Calculated properties

MnC18N5H16O4 (space group P-1), +3% uniaxial strain along [001]
functional: mBEEF
remark: doubtful
hole effective mass (harmonic mean over directions): 1.470 m0

Zr2SnSSe5 (space group Cm), -0.8% biaxial strain in the (001) plane
functional: BEEF-vdW
strain energy per atom: 1.168 meV/atom
mean in-plane normal stress in the tension-positive convention: -0.797 GPa

In2AuNi5 (space group I4/mmm)
functional: r2SCAN meta-GGA
remark: doubtful
electron spin polarization in an energy window around EF: -59.99 %

MoMnS4Cl (space group P4/nmm)
functional: rVV10
remark: without LO-TO splitting
top zone-centre optical mode: 447 cm⁻¹